Calculated properties

Calculations on Ag₂Ga₂S₃Te (C2, #5) with HSE06 yield a theoretical energy band gap of 1.91 eV. Calculations on zinc-blende gallium(III) arsenide with HSE06 yield a theoretical energy band gap of 1.36 eV. Measurements on it find a band gap of 1.42 eV (cubic, direct). With HSE06, we obtain for BiMg₂O₄ (Fd-3m, #227) a theoretical energy band gap of 0.73 eV. With HSE06, we obtain for Ge₃ScTe₆ (P2₁/m, #11) a theoretical energy band gap of 0.00 eV. With HSEsol, we obtain for Al2S3 (Cc) (no spin) a theoretical energy band gap of 3.43 eV. When Al2S3 (wurtzite) is measured, the band gap is 4.1 eV (298 K). Calculations on SrPtO3 (Cmcm) with HSE06 yield a theoretical energy band gap of 2.88 eV. Calculations on Co₂Fe (I4/mmm, #139) with r²SCAN yield a theoretical energy band gap of 0.00 eV. Calculations on CrTe₄TiV (Cm, #8) with HSE06 yield a theoretical energy band gap of 0.13 eV.